hexagonal La2Ni2GeAs (P-6m2, #187) | HSE06 hybrid DFT | electronic DOS in a window of about ±0.4 eV centered on the Fermi energy: 0.400 states/eV per atom
LaV2Si2C (P4/mmm), neutral Si interstitial, 24-atom cell | DFT (PBEsol) | maximum host-atom displacement: 0.502 Å
orthorhombic Ag2BiO3 (Pnn2, #34), Zn_Ag center (3-fold site), site fraction 1/8 | DFT-LDA (remark: doubtful) | total spin magnetic moment of the cell: 0.000 μ_B | maximum spin magnetic moment on a single atom: 0.000 μ_B
tetragonal TiFe3Al2 (P4/mmm, #123) | mBEEF | magnetization M: 0.24 μ_B/atom